AsSc8Se3Te4 (space group R-3m)
functional: r2SCAN meta-GGA
nearest neighbours (Sc–As): 2.66 Å
nearest neighbours (Sc–Se): 2.70 Å
nearest neighbours (Sc–Te): 2.98 Å

Ba4LiMo2N7 (space group P2/c)
functional: r2SCAN meta-GGA
electron density of states mass: 1.8 m_e
effective density of conduction states at 300 K: 6e+19 per cm³
distance to the next conduction band: 0.07 eV
hole mass: 8.7 m_e
hole density of states mass: 6.6 m_e
effective density of valence states at 300 K: 4.3e+20 per cm³

CsPbCrCl6 (space group P312)
functional: r2SCAN+U+rVV10
quadrupole coupling size (Cl): 20.4 MHz
highest NQR line (Cl): 11.1 MHz

NbRu2Si2Zr (space group Pm)
functional: r2SCAN meta-GGA
mean Bader basin volume (Zr): 12.8 Å³
mean Bader basin volume (Nb): 13.9 Å³
mean Bader basin volume (Ru): 17.8 Å³
mean Bader basin volume (Si): 14.7 Å³